Simulation summary

Crystal, System, Theory, Remark, C_Q(¹¹⁵In) [MHz]
amorphous InGaZnO₄ cooled from the melt at 3 K/ps, "In atom (bonded to 4 O at 2.01 to 2.12 Å), defect-free quenched configuration #2", HSE06 on r2SCAN geometries, "such values missed their lab check, which had only other elements; a learned potential made the glass", -319